DFT results

| Formula | Space group | Case | Method | Mean distance to the nearest neighbour [Å] | Distance between the film's outermost nuclei [Å] | Shortest distance between two atoms [Å] |
|---|---|---|---|---|---|---|
| rhombohedral BaRhAg₂In₄(112̄0) surface | No. 166 | 11.5 Å film | r2SCAN meta-GGA | 2.864 | 10.04 | 2.673 |